Q: What does r2SCAN (VASP, relaxed) give for the boron dopant replacing silicon at film site 10, next to 4 Ti and 4 Si atoms, in sample 3 of an amorphous Ti0.33Si0.67 contact to silicon?
A: The energy change on segregation from the bulk is -1.07 eV, the ΔΦBn is -0.0633 eV and the dopant-induced volume change ΔV is -2.57 Å3.

Q: What does PET-MAD (a learned potential, unrelaxed) give for B substituting for Si in atomic plane 4 of the interface between amorphous Ti0.50(Si,Ge)0.50 and Si0.5Ge0.5 (site 2, coordinated by 3 Ge and 1 Si, sample 2)?
A: The energy change on segregation from the bulk is -0.0217 eV.